Computed values

Q: What does r2SCAN on HSE06 geometries give for Os(Ga) in monoclinic indium gallium zinc oxide in P2/m (Ga and Zn ordered in rows, charge +3, spin 1, about Cs symmetry, nucleus: Os with 5 O at 1.76 to 2.06 Å, part of the defect and with the most spin) (remark: transition-metal guests' couplings missed their lab check; the orbital term is left out, and may be large; the isotropic part lacks core polarization; in a test radical the isotropic part was over 25% off the all-electron value)?
A: The ¹⁸⁹Os hyperfine anisotropy (A_∥ − A_iso)/2 is 32.5 MHz.

Task: estimate the DD-PBE0 on HSE06 geometries result for Osᵢ in elemental silicon-I (charge 0, spin 1, about Td symmetry, nucleus: Os with 10 Si at 2.45 to 2.72 Å, part of the defect and with the most spin) (remark: transition-metal guests' couplings missed their lab check; the orbital term is left out, and may be large; the isotropic part lacks core polarization).
Answer: ¹⁸⁹Os hyperfine anisotropy (A_∥ − A_iso)/2 0.00 MHz